Computed values

Pm-3m SrHg(110) on F-43m AlAs(110)
functional: r2SCAN+rVV10 with HSE06 band edges
remark: this method failed a lab check: a barrier's change between two metals on one substrate
φ_Bn: 0.84 eV
φ_Bp: 1.14 eV

TaPt3/4H-SiC (000-1)
functional: r2SCAN with HSE06 band edges
remark: this method failed its lab check
φ_Bn: 1.21 eV
φ_Bp: 1.93 eV

BaSi/Si (001), with Se segregation
functional: r2SCAN with HSE06 band edges
remark: this method failed its lab check
φ_Bn: 0.38 eV
φ_Bp: 0.74 eV

1L-SnS2 contacted by NbC (100)
functional: r2SCAN+rVV10 with HSE06 band edges
remark: the sheet didn't stay whole; this method failed a lab check: a barrier's change between two contacts, against spectra
φ_Bn: 0.103 eV
φ_Bp: 2.36 eV

Bi in place of Si at the interface of CoSi2(111) on Si(111), type A, 1.95×10¹⁴ per cm²
functional: DFT-r2SCAN
remark: an idealized interface; this method failed its lab check
electron barrier height: 0.12 eV
barrier height for hole injection from the contact: 0.65 eV

1L-h-BN contacted by Co (10-10)
functional: r2SCAN+rVV10 with HSE06 band edges
φ_Bn: 2.604 eV
φ_Bp: 3.017 eV

Hf2Ga3/ZnO (0001)
functional: r2SCAN with HSE06 band edges
remark: this method failed its lab check
φ_Bn: 0.04 eV
φ_Bp: 2.46 eV

ZrRh3/AlGaN2 (000-1)
functional: r2SCAN with HSE06 band edges
remark: this method failed its lab check
φ_Bn: 1.94 eV
φ_Bp: 2.24 eV